DFT results

Within GW (G0W0@r2SCAN), BeZnSn2As4 (I-42m, No. 121) is found to have a theoretical band gap of 0.9 eV.